With DD-PBE0 on HSE06 geometries, we obtain for La on Hf's site next to W on Hf's site in monoclinic HfO2 [P21/c] (charge 0, spin 1/2, about C1 symmetry, nucleus: O with 3 Hf at 2.09 to 2.39 Å, 1 W at 2.17 Å and 1 O at 2.32 Å, 2.17 Å from the atom with the most spin) (remark: the sign means little, as η is near 1) an eQV_zz/h at the ¹⁷O nucleus of -2.46 MHz.